Calculated properties

When Zr$_{3}$N$_{4}$ (trizirconium tetranitride) (Fd$\bar{3}$m, no. 227) is calculated with PET-OMat-S (machine-learned potential), the formation energy is -1.60 eV per atom.